{"formula": "Mn3Co6Al2Sb", "sg": "P-3m1", "xc": "PET-OMat-S (machine-learned potential)", "lowest zone-centre optic mode frequency (negative when imaginary) [1/cm]": 102.0}
{"formula": "CrNiB8", "sg": "C2/m", "xc": "PET-OMat-S (machine-learned potential)", "lowest zone-centre optic mode frequency (negative when imaginary) [1/cm]": 165.7}